RbVP2O7 in P21/c by r²SCAN+U -> shear modulus 42.4 GPa, tensile modulus 103 GPa, Poisson ratio 0.22, calculated density 3.42 g cm⁻³, hydrostatic bulk modulus 59.8 GPa, universal elastic anisotropy index 0.60
AuSb2O6 in P21/c by r²SCAN -> shear modulus 69.1 GPa, tensile modulus 181 GPa, Poisson ratio 0.31, calculated density 8.03 g cm⁻³, hydrostatic bulk modulus 154 GPa, universal elastic anisotropy index 1.1
Ti6Co5 in Cmmm by r²SCAN -> shear modulus 69.4 GPa, tensile modulus 179 GPa, Poisson ratio 0.29, calculated density 6.26 g cm⁻³, hydrostatic bulk modulus 141 GPa, universal elastic anisotropy index 0.18
CaRu2C2 in Fddd by r²SCAN -> shear modulus 65.9 GPa, tensile modulus 179 GPa, Poisson ratio 0.35, calculated density 6.58 g cm⁻³, hydrostatic bulk modulus 204 GPa, universal elastic anisotropy index 0.82
Ho(SeO3)F in P21/c by r²SCAN -> shear modulus 48.6 GPa, tensile modulus 120 GPa, Poisson ratio 0.23, calculated density 6.50 g cm⁻³, hydrostatic bulk modulus 70.0 GPa, universal elastic anisotropy index 0.67
Ba3Fe2IrO9 in P-3m1 by r²SCAN+U -> shear modulus 68.8 GPa, tensile modulus 178 GPa, Poisson ratio 0.29, calculated density 7.23 g cm⁻³, hydrostatic bulk modulus 141 GPa, universal elastic anisotropy index 0.97
Ca3HfZr2As6 in C2/m by r²SCAN -> shear modulus 52.4 GPa, tensile modulus 128 GPa, Poisson ratio 0.22, calculated density 5.60 g cm⁻³, hydrostatic bulk modulus 77.3 GPa, universal elastic anisotropy index 0.59
CrPd5Te in P4/mmm by r²SCAN -> shear modulus 46.7 GPa, tensile modulus 126 GPa, Poisson ratio 0.35, calculated density 10 g cm⁻³, hydrostatic bulk modulus 142 GPa, universal elastic anisotropy index 0.76
MoRh2Cu in Pmmn by r²SCAN -> shear modulus 92.6 GPa, tensile modulus 248 GPa, Poisson ratio 0.34, calculated density 11.2 g cm⁻³, hydrostatic bulk modulus 260 GPa, universal elastic anisotropy index 0.38
La3YSn2 in Ibam by r²SCAN -> shear modulus 23.4 GPa, tensile modulus 60.5 GPa, Poisson ratio 0.29, calculated density 6.13 g cm⁻³, hydrostatic bulk modulus 47.2 GPa, universal elastic anisotropy index 0.24
Ba4AgO in Cmcm by r²SCAN -> shear modulus 6.1 GPa, tensile modulus 15.6 GPa, Poisson ratio 0.28, calculated density 4.14 g cm⁻³, hydrostatic bulk modulus 10.0 GPa, universal elastic anisotropy index 1.5
Ho8Rh5C12 in C2/m by r²SCAN -> shear modulus 65.3 GPa, tensile modulus 167 GPa, Poisson ratio 0.28, calculated density 9.21 g cm⁻³, hydrostatic bulk modulus 120 GPa, universal elastic anisotropy index 0.47
C5H12MnN2O9 in P-1 by r²SCAN+U+rVV10 -> shear modulus 9.7 GPa, tensile modulus 25.7 GPa, Poisson ratio 0.33, calculated density 1.87 g cm⁻³, hydrostatic bulk modulus 19.4 GPa, universal elastic anisotropy index 6.7
ZnMn3N2 in P63/mmc by r²SCAN -> shear modulus 89.3 GPa, tensile modulus 214 GPa, Poisson ratio 0.20, calculated density 6.49 g cm⁻³, hydrostatic bulk modulus 118 GPa, universal elastic anisotropy index 0.00
C26H24CoN2O12 in P-1 by r²SCAN+rVV10 -> shear modulus 8.2 GPa, tensile modulus 21.9 GPa, Poisson ratio 0.33, calculated density 1.65 g cm⁻³, hydrostatic bulk modulus 17.6 GPa, universal elastic anisotropy index 4.8
Ti4Co7Si6 in Im-3m by r²SCAN -> shear modulus 131 GPa, tensile modulus 325 GPa, Poisson ratio 0.24, calculated density 6.25 g cm⁻³, hydrostatic bulk modulus 207 GPa, universal elastic anisotropy index 0.09